Computed values

PBE+D3 gives BiSbSTe2 (space group Cm) a theoretical E_gap of 0.25 eV.